Computed values

formula, system, method, remark, electronic contribution to the reaction energy [eV], "ΔG_rxn (200 °C, each gas at 1 bar) [eV]", "ΔG_rxn (300 °C, each gas at 1 bar) [eV]", "ΔG_rxn (400 °C, each gas at 1 bar) [eV]"
"reaction of WF₆ gas with 3 HCHO gas to form solid tungsten, 3 CO(g) and 6 HF(g)", -, r2SCAN+rVV10//rev-vdW-DF2, "this method missed its lab check, putting depositions too far uphill", 4.31, 0.80, 0.11, -0.59
reaction Ru(C6H6)(chd)(g) + 17/2 CH3OH(g) → Ru(s) + 17/2 CO(g) + 12 CH4(g), "chd: 1,3-cyclohexadiene", r2SCAN+rVV10//rev-vdW-DF2, "this method missed its lab check, putting depositions too far uphill", -0.19, -8.82, -10.36, -11.88
the reaction Co(acac)2(g) + 8 O2(g) → Co(s) + 10 CO2(g) + 7 H2(g), acac: acetylacetonate, rev-vdW-DF2, "this method missed its lab check, putting depositions too far uphill", -30.35, -36.04, -36.99, -37.95